Within PBEsol, tetragonal KNa2VO4 (#121) is found to have a net magnetic moment μ of 0.00 μ_B/atom.